r2SCAN+U predicts that CsCrTiF6 (space group C2, monoclinic) has a magnetic moment of 0.56 μB/atom.
r2SCAN+U gives GdVF6 (space group Fm-3m) a magnetic moment of 0.62 μB/atom.
r2SCAN gives Ni3Pt7Cu2 (space group Fmmm, orthorhombic) a magnetic moment of 0.36 μB/atom.
r2SCAN predicts that CsCr3V2Se8 (space group C2/m, monoclinic) has a magnetic moment of 0.00 μB/atom.